Calculated properties

With DFT-r2SCAN, we obtain for intermetallic Ca<sub>2</sub>RuGa<sub>3</sub> (P6<sub>3</sub>/mmc, hexagonal) a R at λ = 450 nm of 56 %, a R at λ = 550 nm of 53 %, a R at λ = 633 nm of 53 % and a R at λ = 650 nm of 53 %.